We ran r2SCAN+rVV10 on a free-standing (011) film of 8 cation layers cut from polar orthorhombic (Pca21) ZrO2 (polar axis c, with 1 × (O added as a peroxide) on each face per 38 Å² cell, faces named by its polarization as cut) (remark: not checked against measurements; the film left that phase as it relaxed, and what it became depends on the search; rough, as the bare film leaves this phase) and found that its E_ads per O bound as peroxide (vs. bare film + O2, negative if favorable) is 0.082 eV. When an unsupported 8-cation-layer (011) slab cleaved from ferroelectric o-Hf0.5Zr0.5O2 (Pca21) (polar axis c, Hf and Zr in alternate planes, with 1 H2O taken up on each face and 1 × (H⁺ taken off on the positive face and H⁺ added on the negative face) per 37 Å² cell) is calculated with one-shot HSE06 on r2SCAN+rVV10 orbitals and geometries (remark: not checked against measurements; rough, as the bare film leaves this phase), the ΔE per cell for H2O uptake by the bare film (ΔE < 0 is favorable) is -2.239 eV. We ran one-shot HSE06 on r2SCAN+rVV10 orbitals and geometries on an unsupported (110) nanosheet comprising 6 cationic layers of t-HfO2 (P42/nmc) (indexed on a 3.6 × 3.6 × 5.2 Å cell, with 2 H2O taken up on each face per 26 Å² cell) (remark: the same calculation in r2SCAN+rVV10 missed its lab check; it may have no barrier to the lower form; the bare film was held to its symmetry; only metastable) and found that its binding energy per adsorbed H2O relative to the pristine film (negative for favorable binding) is -1.624 eV.